[LAK on r2SCAN geometries] amorphous InGaZnO4 of low density (4.75 g/cm³), O atom (neighbours In at 2.14 Å (which has 5 O), Zn at 2.16 Å (4 O), In at 2.23 Å (5 O), In at 2.28 Å (5 O); 2.33 Å from the defect) at interstitial H (charge 0; as H on metal; nearest metals Zn at 1.7 Å, In at 2.6 Å, In at 2.8 Å, In at 3.0 Å and Ga at 3.2 Å) (remark: a learned potential made the glass; the structure isn't a minimum in HSE06; this form is never the stable one in HSE06): integrated s spin density within the atom's PAW sphere = 0.004 electrons, atomic p spin population (PAW sphere) = 0.081 electrons
[LAK on r2SCAN geometries] a-In–Ga–Zn–O with cation ratio In:Ga:Zn = 4:2:3, In atom (neighbours O at 2.14, 2.15, 2.18 and 2.21 Å; nearest metal In at 3.09 Å; 1.96 Å from the defect) with the most spin in its sphere at an O vacancy (charge +1; the missing O was bonded to 2 In and 1 Zn; nearest metals In at 2.0 Å, Zn at 2.1 Å, In at 2.2 Å, Ga at 3.5 Å and In at 3.5 Å) (remark: a learned potential made the glass; it may ionize in a larger cell; this form is never the stable one in HSE06): integrated s spin density within the atom's PAW sphere = 0.110 electrons, atomic p spin population (PAW sphere) = 0.054 electrons, d contribution to the atomic spin moment inside the PAW sphere = 0.004 electrons
[HSE06 on r2SCAN geometries] a-In-Zn-O (cation ratio In:Zn = 1:2), In atom (neighbours O at 2.07, 2.12, 2.17 and 2.17 Å; nearest metal Zn at 3.09 Å; 1.96 Å from the defect) at an O vacancy (charge +1; the missing O was bonded to 4 In; nearest metals In at 1.9 Å, In at 2.0 Å, In at 2.5 Å, Zn at 2.9 Å and In at 3.0 Å) (remark: a learned potential made the glass; it may ionize in a larger cell; this form is never the stable one in HSE06): integrated s spin density within the atom's PAW sphere = 0.027 electrons, atomic p spin population (PAW sphere) = 0.017 electrons, d contribution to the atomic spin moment inside the PAW sphere = 0.010 electrons
[HSE06 on r2SCAN geometries] a-In–Ga–Zn–O with cation ratio In:Ga:Zn = 2:1:1, O atom (neighbours Zn at 1.90 Å (which has 3 O), In at 2.10 Å (4 O), Ga at 2.16 Å (4 O), In at 2.37 Å (6 O); 2.61 Å from the defect) at an O vacancy (charge +1; the missing O was bonded to 1 In, 1 Ga and 1 Zn; nearest metals Ga at 1.8 Å, In at 2.3 Å, Zn at 2.6 Å, Ga at 3.4 Å and Zn at 3.5 Å) (remark: a learned potential made the glass; it may ionize in a larger cell; this form is never the stable one in HSE06): integrated s spin density within the atom's PAW sphere = 0.015 electrons, atomic p spin population (PAW sphere) = 0.080 electrons